Computed values

| Formula | Symmetry | Theory | ε_s |
|---|---|---|---|
| MnTi4(PO4)6 | R-3 | r2SCAN+U and HSE06 | 12 |